crystal & space group & case & theory & result \\
\hline
Rb2K2BeAsP & R3m, No. 160 & ε_[11-20] = -2%, uniaxial & GGA-PBEsol & energy relative to the unstrained structure 1.084 meV atom⁻¹; σ (uniaxial, tension positive) -0.509 GPa \\
Ti4Ta4SiGe3 & Amm2, No. 38 & (100) plane strained biaxially by +2.4% & MACE-MPA-0 (machine-learned potential) & energy relative to the unstrained structure 20.72 meV atom⁻¹; ⟨σ∥⟩ (tension positive) 7.696 GPa \\
GaAlNP & R3m, No. 160 & (0001) plane strained biaxially by +1% & DFT-LDA & energy relative to the unstrained structure 2.014 meV atom⁻¹; ⟨σ∥⟩ (tension positive) 2.220 GPa \\
Ba2CdTeO6 & R-3, No. 148 & (0001) plane strained biaxially by +2.4% & GGA-PBEsol & energy relative to the unstrained structure 10.22 meV atom⁻¹; ⟨σ∥⟩ (tension positive) 4.628 GPa \\
tungstenite (tungsten(IV) sulfide) & P63/mmc, No. 194 & biaxially strained by +2% in the (0001) plane, cell otherwise fixed & rev-vdW-DF2 & energy relative to the unstrained structure 12.36 meV atom⁻¹; ⟨σ∥⟩ (tension positive) 5.476 GPa \\
LaLuCu2O2Se2 & P4mm, No. 99 & (100) plane strained biaxially by -1% & r2SCAN+D4 & energy relative to the unstrained structure 1.861 meV atom⁻¹; ⟨σ∥⟩ (tension positive) -1.804 GPa \\
Co2SbAsS2 & P21, No. 4 & uniaxially strained by +3% along [001], zero transverse strain & r2SCAN+rVV10 & energy relative to the unstrained structure 12.54 meV atom⁻¹; σ (uniaxial, tension positive) 8.399 GPa \\
Ca2BiBr & R-3m, No. 166 & ε_[0001] = -1%, uniaxial & DFT-LDA & energy relative to the unstrained structure 0.281 meV atom⁻¹; σ (uniaxial, tension positive) -0.288 GPa \\
wurtzite ZnSe & P63mc & -4.5% biaxial strain in the (10-10) plane, other dimensions held & PET-OMAD-S (machine-learned potential) & energy relative to the unstrained structure 46.20 meV atom⁻¹; ⟨σ∥⟩ (tension positive) -8.067 GPa \\
ScGa2AlN4 & Pmm2, No. 25 & uniaxially strained by +3% along [100], zero transverse strain & r2SCAN meta-GGA & energy relative to the unstrained structure 10.45 meV atom⁻¹; σ (uniaxial, tension positive) 9.417 GPa \\
CsClF6 & R-3, No. 148 & (0001) plane strained biaxially by -0.8% & r2SCAN+D3(BJ)-ATM & energy relative to the unstrained structure 0.278 meV atom⁻¹; ⟨σ∥⟩ (tension positive) -0.347 GPa \\
ordered Mg0.5Zn0.5Te & P-4m2, No. 115 & ε_[001] = +2.4%, uniaxial & PET-MAD-S 1.6 (machine-learned potential) & energy relative to the unstrained structure 2.034 meV atom⁻¹; σ (uniaxial, tension positive) 0.891 GPa \\